Calculations on Si2 Sn1 (space group Imma, no. 74) (-2.25% isotropic strain within the (001) plane) with optB88-vdW yield a density of states within about 0.2 eV of the Fermi level of 0.146 states/eV per atom. Calculations on Ge1 Si5 Sn2 (space group P3m1, no. 156) (+0.8% isotropic strain within the (0001) plane) with DFT-r2SCAN yield a lowest optical phonon at the zone centre (negative if imaginary) of 49.85 cm⁻¹. Calculations on Cu1 Ge2 Zr1 (space group P4/nmm, no. 129) with MACE-MPA-0 (machine-learned potential) yield a formation energy of -0.5 eV/atom. With PET-MAD-S 1.6 (machine-learned potential), we obtain for Al2 S1 Se2 (space group Cc, no. 9) (-2% isotropic strain within the (010) plane) a volume of 24 Å³/atom. With rMS-RPBEl, we obtain for Ag2 Li2 Se4 Ti1 (space group C222, no. 21) a computed band gap of 1.4 eV. With DFT-PBEsol, we obtain for Cu9 Rh2 Sn1 (space group Immm, no. 71) a computed band gap of 0.0 eV. Calculations on Al1 La3 Li3 Mg2 Y3 (space group Imm2, no. 44) with MACE-MPA-0 (machine-learned potential) (remark: without LO-TO splitting) yield a highest zone-center phonon frequency of 246 cm-1. With DFT-HSE06, we obtain for CuAuAgIn (space group I-4m2) (on the lattice of PdAuAgIn) a density of states within about 0.2 eV of the Fermi level of 0.236 states/eV per atom and a mean Fermi velocity of 15.31 10⁵ m/s.